Computed values

When ZrFe2Sn [Fm-3m] is calculated with GGA-PBEsol, the index of refraction at 589 nm is 3.660, the index of refraction at 193 nm is 1.650 and the optical constant k at λ = 193 nm is 2.138.
When a CoNiZnGe(110) slab [F4̄3m] (8.1 Å slab) is calculated with BEEF-vdW (remark: doubtful: it includes the strain energy of another functional's geometry), the specific surface energy is 1.0 J/m^2.
When sulvanite (Cu₃VS₄) is calculated with r²SCAN, the ΔE_f is -0.7 eV atom⁻¹.
When Ga₂Al₃As₃Sb₂ [I4̄m2] is calculated with PET-MAD-S 1.6 (machine-learned potential), the lowest optical-branch frequency at the BZ center (negative for an imaginary mode) is 55.03 cm⁻¹.